Computed values

| compound | case | functional | remark | result |
|---|---|---|---|---|
| clean Ru(0001) | reaction Cl* + SiH3* → SiH3Cl (ligand's removal by a reducing agent's fragment; following SiH3Cl → SiH3* + Cl*; the grafted Si is bonded to three Ru of the surface), periodic surface cell, 1.01 nm² | transition-state theory on RPBE//r2SCAN+rVV10 | not checked against measurements; other bonds change too; the products lie above the transition state | log10 k_IS→TS (k in s⁻¹, IS = start of the path) at 100 °C 3.7; log10 k_IS→TS (k in s⁻¹, IS = start of the path) at 200 °C 5.7; log10 k_IS→TS (k in s⁻¹, IS = start of the path) at 300 °C 7.0; log10 k_IS→TS (k in s⁻¹, IS = start of the path) at 400 °C 8.0 |
| m-HfO2(-111) surface with mixed hydroxylation, 2.3 bridging and 2.3 terminal OH per nm² | reaction O-H* + Hf(MeCp)2Me(OMe) → O-Hf(MeCp)Me(OMe)* + MeCpH (first ligand exchange), periodic surface cell, 1.31 nm² | transition-state theory on ωB97M-V//r2SCAN+rVV10 | r2SCAN+rVV10 missed its lab check on barriers; a higher saddle may lie on the way; crowded by its periodic images | log k (base 10, s⁻¹) referenced to the adsorbed state, T = 100 °C -7.0; log k (base 10, s⁻¹) referenced to the adsorbed state, T = 200 °C -2.8; log k (base 10, s⁻¹) referenced to the adsorbed state, T = 300 °C -0.1; log k (base 10, s⁻¹) referenced to the adsorbed state, T = 400 °C 1.8 |
| Ge(110), with one H on each top Ge atom | etch step (*Ge)(*GeH)2GeH + H2O(g) + NH3(g) → (*Ge)(*GeH)2Ge(OH) + H2(g) + NH3(g) (H2O replacing H, with NH3 as the proton's relay), 1.36 nm² cell | transition-state theory on HSE06-D3(BJ)//r2SCAN+rVV10 with a CCSD(T) cluster correction | r2SCAN+rVV10 missed its lab check on barriers | decadic logarithm of the barrier-crossing rate constant in s⁻¹ from the adsorbed state at 25 °C -20.5; decadic logarithm of the barrier-crossing rate constant in s⁻¹ from the adsorbed state at 250 °C -7.5; decadic logarithm of the barrier-crossing rate constant in s⁻¹ from the adsorbed state at 600 °C -0.7 |
| otherwise H-saturated Si(001)(2×1) containing rebonded SB steps | reaction P(SiH3)3(g) → P(SiH3)2* + SiH3* (dissociative adsorption) at two neighbouring rebonded atoms at a step's foot (bare Si and bare Si), periodic surface cell, 4.73 nm² | transition-state theory on RPBE//r2SCAN+rVV10 | r2SCAN+rVV10 missed its lab check on barriers | log k (base 10, s⁻¹) referenced to the adsorbed state, T = 400 °C 11.9; log k (base 10, s⁻¹) referenced to the adsorbed state, T = 600 °C 12.0; log k (base 10, s⁻¹) referenced to the adsorbed state, T = 800 °C 12.1; log k (base 10, s⁻¹) referenced to the adsorbed state, T = 1000 °C 12.2 |
| 4H-SiC(11-20) with H on all other sites | reaction C2H5* → H* + C2H4(g) (β-hydride elimination; the group's β H atom goes to the Si atom that bore the alkyl) at two bonded surface atoms (Si-C2H5 and C-H), periodic surface cell, 1.07 nm² | transition-state theory on RPBE//r2SCAN+rVV10 | not checked against measurements | log10 of the rate constant in s⁻¹ at 1100 °C -1.8; log10 of the rate constant in s⁻¹ at 1350 °C 0.6; log10 of the rate constant in s⁻¹ at 1600 °C 2.4 |
| adsorbate-free As-terminated Si(001) surface with 2×1 periodicity | reaction N (adatom) + As (top layer) → N (top layer) + As (adatom) (an adatom's exchange into the top layer), periodic surface cell, 2.36 nm² | transition-state theory on RPBE//r2SCAN+rVV10 | not checked against measurements | log10[k(400 °C)/s⁻¹], starting from an intermediate 9.1; log10[k(600 °C)/s⁻¹], starting from an intermediate 9.9; log10[k(800 °C)/s⁻¹], starting from an intermediate 10.5; log10[k(1000 °C)/s⁻¹], starting from an intermediate 10.8 |
| amorphous InGaZnO4 with 6.9 OH/nm² | reaction O-H* + O-ZnEt* → (O)2Zn* + C2H6 (later ligand exchange; following O-H* + ZnEt2 → O-ZnEt* + C2H6; the grafted Zn is bonded to two O of the surface), periodic surface cell, 1.16 nm² | transition-state theory on rev-vdW-DF2//r2SCAN+rVV10 | r2SCAN+rVV10 missed its lab check on barriers; a higher saddle may lie on the way; may be largely strain; one patch of a glass that a learned potential made | log10 of the rate constant in s⁻¹ at 100 °C -8.3; log10 of the rate constant in s⁻¹ at 200 °C -3.9; log10 of the rate constant in s⁻¹ at 300 °C -1.0; log10 of the rate constant in s⁻¹ at 400 °C 1.0 |
| α-cristobalite SiO2(101) with surface densities of 2.4 × 10^14 cm⁻² OSiMe3 and 2.4 × 10^14 cm⁻² OH | etch step (*O)Si(CH3)3 + HCl(g) + H2O(g) → (*O)SiCl(CH3)2 + CH4(g) + H2O(g) (HCl replacing CH3, with H2O as the proton's relay), 1.63 nm^2 surface supercell | transition-state theory on r2SCAN+rVV10 | this method missed its lab check on barriers; a higher saddle may lie on the way | common logarithm of the elementary-step rate constant in s⁻¹ at 25 °C, referenced to the adsorbed state -25.0; common logarithm of the elementary-step rate constant in s⁻¹ at 250 °C, referenced to the adsorbed state -8.9; common logarithm of the elementary-step rate constant in s⁻¹ at 600 °C, referenced to the adsorbed state -0.3 |
| bare Rh(111) | reaction SiH3* → SiH2* + H* (further dissociation; following SiH4 → SiH3* + H*; the grafted Si is bonded to three Rh of the surface), 0.99 nm² cell | transition-state theory on RPBE//r2SCAN+rVV10 | not checked against measurements; a higher saddle may lie on the way; a ligand had already left the adsorbed group, unlike in the equation; its electronic state is in doubt; r2SCAN+rVV10's magnetism here may be an artefact; the starting fragment isn't quite the equation's | log10 of the rate constant in s⁻¹ at 100 °C 7.9; log10 of the rate constant in s⁻¹ at 200 °C 9.2; log10 of the rate constant in s⁻¹ at 300 °C 10.0; log10 of the rate constant in s⁻¹ at 400 °C 10.6 |
| NH2/H-terminated AlN(10-10), with one NH2 per surface Al and one H per surface N | reaction N-AlMe2* + NH3 → N-AlMe(NH2)* + CH4 (co-reactant's ligand exchange; following N-H* + AlMe3 → N-AlMe2* + CH4; the grafted Al is bonded to one N and one NH2 of the surface), periodic surface cell, 0.93 nm² | transition-state theory on HSE06-D3(BJ)//r2SCAN+rVV10 | r2SCAN+rVV10 missed its lab check on barriers; a higher saddle may lie on the way | log k (base 10, s⁻¹) referenced to the adsorbed state, T = 300 °C -1.3; log k (base 10, s⁻¹) referenced to the adsorbed state, T = 400 °C 0.8 |
| clean Si(001) 2×1 | reaction SiH2Cl2(g) → SiHCl2* + H* (dissociative adsorption; SiHCl2 goes to the P atom and H to the Si atom) at the two atoms of one dimer (bare Si and bare P), periodic surface cell, 2.36 nm² | transition-state theory on r2SCAN+rVV10 | this method missed its lab check on barriers; a lower path may exist | log k (base 10, s⁻¹) referenced to the adsorbed state, T = 800 °C 8.9; log k (base 10, s⁻¹) referenced to the adsorbed state, T = 1000 °C 9.3 |
| otherwise H-covered Si(001)-2×1, with its top two layers of Ge | reaction Cl* + H* → HCl(g) (recombinative desorption; both atoms leave one Ge atom) with both atoms from the first of two neighbouring top atoms that aren't dimerised (GeH-Cl and GeH-H), periodic surface cell, 2.36 nm² | transition-state theory on ωB97M-V//r2SCAN+rVV10 with a CCSD(T) cluster correction | r2SCAN+rVV10 missed its lab check on barriers | log10 of the rate constant in s⁻¹ at 400 °C -1.5; log10 of the rate constant in s⁻¹ at 600 °C 2.0; log10 of the rate constant in s⁻¹ at 800 °C 4.3; log10 of the rate constant in s⁻¹ at 1000 °C 5.8 |
| otherwise clean silicon (001) surface with 2×1 periodicity and a single antimony atom immediately below the reaction site | reaction H* + H* → H2(g) (recombinative desorption) at the two atoms of one dimer (Si-H and Si-H), periodic surface cell, 2.36 nm² | transition-state theory on RPBE//r2SCAN+rVV10 | r2SCAN+rVV10 missed its lab check on barriers; a lower path may exist | log10 of the rate constant in s⁻¹ at 400 °C -4.4; log10 of the rate constant in s⁻¹ at 600 °C -0.3; log10 of the rate constant in s⁻¹ at 800 °C 2.3; log10 of the rate constant in s⁻¹ at 1000 °C 4.1 |
| clean (0001) face of beta-Si3N4 | etch step CH2F2(g) → CH2F (on 1 N) + F (on 1 Si) (CH2F2 breaking its C-F bond), supercell cross-section 1.50 nm² | transition-state theory on r2SCAN+rVV10 | not checked against measurements; the surface is metastable, as it has a lower form | decadic logarithm of the barrier-crossing rate constant in s⁻¹ from the adsorbed state at 25 °C 9.3; decadic logarithm of the barrier-crossing rate constant in s⁻¹ from the adsorbed state at 250 °C 10.7; decadic logarithm of the barrier-crossing rate constant in s⁻¹ from the adsorbed state at 600 °C 11.6 |
| GaN (10-10) surface, otherwise clean | reaction Ga(CH3)2* → GaCH3* + CH3* (decomposition of an adsorbed fragment; the group's CH3 moves to a surface Ga atom that is three or more bonds from its site, and its Ga atom bonds to a surface N atom that is two bonds from its site) at two bonded surface atoms (Ga-H and N-Ga(CH3)2), periodic surface cell, 1.32 nm² | transition-state theory on r2SCAN+rVV10 | this method missed its lab check on barriers | log10 of the rate constant in s⁻¹ at 700 °C 11.3; log10 of the rate constant in s⁻¹ at 900 °C 11.4; log10 of the rate constant in s⁻¹ at 1100 °C 11.5 |
| Si(001)-(2×1):Cl at an in-plane strain of +3.0% | reaction Sn (second layer) + Si (top layer) → Sn (top layer) + Si (second layer) (direct exchange between the top two layers; the two bonded atoms swap places directly, with no adatom or vacancy to help), periodic surface cell, 2.51 nm² | transition-state theory on RPBE//r2SCAN+rVV10 | not checked against measurements | log10 of the rate constant in s⁻¹ at 400 °C -9.4; log10 of the rate constant in s⁻¹ at 600 °C -4.2; log10 of the rate constant in s⁻¹ at 800 °C -0.9; log10 of the rate constant in s⁻¹ at 1000 °C 1.4 |
| fluorinated monoclinic ZrO2(-111), with 18.0 F per nm² | ligand transfer F* + Ga(NMe2)3 → NMe2* + GaF(NMe2)2, which hands NMe2 to a top Zr atom (originally bonded to 5 F and 3 O), 1.33 nm² cell | transition-state theory on r2SCAN+rVV10 | this method missed its lab check on barriers; a higher saddle may lie on the way; a lower path may exist; the products lie above the transition state; the starting site has a lower form; the surface is metastable, as it has a lower form | common logarithm of the elementary-step rate constant in s⁻¹ at 150 °C, referenced to the adsorbed state 5.9; common logarithm of the elementary-step rate constant in s⁻¹ at 250 °C, referenced to the adsorbed state 7.3; common logarithm of the elementary-step rate constant in s⁻¹ at 350 °C, referenced to the adsorbed state 8.3 |
| F-covered W(110) (0.9 F atoms per nm² on the terrace) | etch step *WO2 + *F → WO2F(g) (the W is an adatom, and takes F from the terrace), 1.13 nm^2 surface supercell | transition-state theory on rev-vdW-DF2//r2SCAN+rVV10 | not checked against measurements; a higher saddle may lie on the way; the products lie above the transition state | log10 of the rate constant for crossing the barrier (in s⁻¹) at 25 °C -1.8; log10 of the rate constant for crossing the barrier (in s⁻¹) at 250 °C 4.4; log10 of the rate constant for crossing the barrier (in s⁻¹) at 600 °C 7.7 |
| clean Cu(111) | etch step HCl(g) → Cl (on 3 Cu) + H (on 3 Cu) (HCl breaking its H-Cl bond), 0.88 nm^2 surface supercell | transition-state theory on r2SCAN+rVV10 | not checked against measurements | common logarithm of the elementary-step rate constant in s⁻¹ at 25 °C, referenced to the adsorbed state 11.2; common logarithm of the elementary-step rate constant in s⁻¹ at 250 °C, referenced to the adsorbed state 11.4; common logarithm of the elementary-step rate constant in s⁻¹ at 600 °C, referenced to the adsorbed state 11.6 |
| clean (110)-oriented AlAs surface | reaction Al(CH3)3(g) → Al(CH3)2* + CH3* (dissociative adsorption; Al(CH3)2 goes to the As atom and CH3 to the Al atom) at two bonded surface atoms (bare Al and bare As), periodic surface cell, 1.36 nm² | transition-state theory on HSE06-D3(BJ)//r2SCAN+rVV10 | r2SCAN+rVV10 missed its lab check on barriers | log k (base 10, s⁻¹) referenced to the adsorbed state, T = 400 °C 11.8; log k (base 10, s⁻¹) referenced to the adsorbed state, T = 550 °C 12.2 |
| F-covered Ag(111) (3.5 F atoms per nm² on the terrace) | etch step *AgF + *F → AgF2(g) (the Ag is an adatom, and takes F from the terrace), 1.15 nm^2 surface supercell | transition-state theory on rev-vdW-DF2//r2SCAN+rVV10 | not checked against measurements; a lower path may exist; the products lie above the transition state | log10 of the rate constant for crossing the barrier (in s⁻¹) at 25 °C 10.7; log10 of the rate constant for crossing the barrier (in s⁻¹) at 250 °C 11.5; log10 of the rate constant for crossing the barrier (in s⁻¹) at 600 °C 11.9 |